At the r2SCAN+rVV10 level, the etch step *TiCl + HCl(g) → *TiCl-Cl + H (on 1 O) (HCl splitting its H-Cl bond; once the site has reacted with 1 HCl) on adsorbate-free anatase TiO₂(001) (1.28 nm² surface cell) (remark: the surface is metastable, as it has a lower form) shows a ΔZPE of adsorption before reaction of 0.01 eV.
According to r2SCAN+rVV10, the etch step (*Ge)GeH2(OH) + H(g) → *Ge• + GeH3(OH)(g) (H• breaking the last Ge-Ge back bond) on Ge(111) whose top-layer Ge atoms each carry one H (1.25 nm² surface cell) has a ΔZPE of adsorption before reaction of 0.02 eV and a difference in zero-point vibrational energy between the separated products and the separated reactants of 0.18 eV.
At the r2SCAN+rVV10 level, the reaction O-H* + AlMe2Cl → O-AlMe2* + HCl (first ligand exchange) on (0001) surface of α-Al₂O₃, hydroxylated with 15.3 bridging OH per nm² (1.37 nm² supercell) shows a zero-point correction to the adsorption energy of the unreacted molecule of 0.08 eV and a vibrational zero-point energy of the separated products relative to the separated reactants of -0.10 eV.
According to r2SCAN+rVV10, the reaction OH* + NH3 → NH2* + H2O (surface group's replacement) on hydroxylated hexagonal La2O3(0001), with 10.0 OH per nm² (1.20 nm² cell) has a zero-point correction to E_ads before reaction of 0.09 eV.
According to r2SCAN+rVV10, the reaction O-SiH2(NHtBu)* + NH2 → O-SiH(NHtBu)* + NH3 (hydrogen abstraction by a radical; following O-H* + SiH2(NHtBu)2 → O-SiH2(NHtBu)* + tBuNH2; the grafted Si is bonded to one O of the surface) on α-cristobalite SiO2(101) with 4.9 single silanols per nm² (1.63 nm² cell) (remark: no other adsorption site was searched) has a zero-point correction to the adsorption energy of the unreacted molecule of 0.09 eV.